First-principles data

- a Si dangling bond (backed by two C and one N) near the interface of nitrided SiO2 on 4H-SiC(11-20), 0.6 Å into the 4H-SiC from interface 1, total charge +1, reaction: Si-H + H in a bond of the channel → bare Si + H2: r2SCAN + transition-state theory with a kT/h prefactor (remark: one path at one site in one model; the bonds that change differ from those named; the same calculation in HSE06 missed its lab check) log10 of the forward rate constant (s⁻¹) from the ZPE-corrected barrier at 125 °C 4.4, log10 of the forward rate constant (s⁻¹) from the ZPE-corrected barrier at 400 °C 8.1, log10(k_reverse [s⁻¹]) at 125 °C, incl. ZPE 0.5, log10(k_reverse [s⁻¹]) at 400 °C, incl. ZPE 5.8
- pristine Si–O bond near the a-SiO2/a-InGaZnO4 interface (structural model 2), 2.1 Å into the amorphous SiO2 from interface 1, total charge 0, reaction: Si-O + H2 → Si-H + H-O: HISS + transition-state theory with a kT/h prefactor (remark: one path at one site in one model; may include a change elsewhere in the stack; the reactants have a lower arrangement; not checked against measurements) log10 of the forward rate constant (s⁻¹) from the ZPE-corrected barrier at 125 °C -20.9, log10 of the forward rate constant (s⁻¹) from the ZPE-corrected barrier at 400 °C -6.8
- V_O near the interfaces of a HfO2/SiO2 bilayer on Si(110), 0.3 Å into the amorphous SiO2 from interface 1, the upper (110) face of Si against SiO2, total charge 0, reaction: Si-Si + H2 → Si-H + H-Si: r2SCAN + transition-state theory with a kT/h prefactor (remark: one path at one site in one model; not checked against measurements) log10 of the forward rate constant (s⁻¹) from the ZPE-corrected barrier at 125 °C -2.2, log10 of the forward rate constant (s⁻¹) from the ZPE-corrected barrier at 400 °C 4.2, log10(k_reverse [s⁻¹]) at 125 °C, incl. ZPE -15.9, log10(k_reverse [s⁻¹]) at 400 °C, incl. ZPE -3.9
- SiO2 on biaxially strained Si0.75Ge0.25(001) (in-plane lattice constant of Si), Si dangling bond (backed by two Si and one Ge, a model of the Pb1 centre) near the interface, 1.0 Å into the Si0.75Ge0.25 from interface 1, total charge 0, reaction: Si• + HCl → Si-Cl + H: LC-ωPBE + transition-state theory with a kT/h prefactor (remark: one path at one site in one model; a route with other bond changes is lower; not checked against measurements) log10 of the forward rate constant (s⁻¹) from the ZPE-corrected barrier at 125 °C -8.3, log10 of the forward rate constant (s⁻¹) from the ZPE-corrected barrier at 400 °C 0.6, log10(k_reverse [s⁻¹]) at 125 °C, incl. ZPE 4.7, log10(k_reverse [s⁻¹]) at 400 °C, incl. ZPE 8.3
- near-interface Si dangling bond backed by three N, Si3N4 on the polar faces of GaN, 5.1 Å into the amorphous Si3N4 from interface 2, the N face, (000-1), of GaN against Si3N4, total charge 0, reaction: Si• + NH3 → Si-NH2 + H: RPBE + transition-state theory with a kT/h prefactor (remark: one path at one site in one model; the bonds that change differ from those named; the released atom ends up bonded, not free; a carrier stays in the bands, so the reacting atoms have another charge; not checked against measurements) log10 of the forward rate constant (s⁻¹) from the ZPE-corrected barrier at 125 °C 7.3, log10 of the forward rate constant (s⁻¹) from the ZPE-corrected barrier at 400 °C 9.8, log10(k_reverse [s⁻¹]) at 125 °C, incl. ZPE 7.4, log10(k_reverse [s⁻¹]) at 400 °C, incl. ZPE 9.9
- unsaturated bond on Si coordinated by three O atoms close to where nitrided SiO2 meets the Si(110) surface, 6.1 Å into the amorphous SiO2 from interface 1, total charge 0, reaction: Si• + H2 → Si-H + H: r2SCAN+rVV10 + transition-state theory with a kT/h prefactor (remark: one path at one site in one model; the same calculation in HSE06 missed its lab check) log10 of the forward rate constant (s⁻¹) from the ZPE-corrected barrier at 125 °C 8.6, log10 of the forward rate constant (s⁻¹) from the ZPE-corrected barrier at 400 °C 10.6
- Ga dangling bond (back-bonds to two As and one O) near Al2O3 on In0.5Ga0.5As(001) with a cation-terminated surface, 0.5 Å into the In0.5Ga0.5As from interface 1, the upper cation-terminated (001) face of In0.5Ga0.5As against Al2O3, total charge +1, reaction: Ga-H + H on an anion → bare Ga + H2: HISS + transition-state theory with a kT/h prefactor (remark: one path at one site in one model; not checked against measurements) log10 of the forward rate constant (s⁻¹) from the ZPE-corrected barrier at 125 °C 2.6, log10 of the forward rate constant (s⁻¹) from the ZPE-corrected barrier at 400 °C 7.1, log10(k_reverse [s⁻¹]) at 125 °C, incl. ZPE 10.0, log10(k_reverse [s⁻¹]) at 400 °C, incl. ZPE 11.4